Calculated properties

* monoclinic K₂AgMnBr₆ (potassium silver manganese bromide) (C2/m), spins ferromagnetic: r²SCAN volume per atom 29 Å³/atom
* cubic WMnFeAl intermetallic (F4̄3m): PBEsol+SOC average DOS within approximately ±0.2 eV of the Fermi level 0.256 states/eV per atom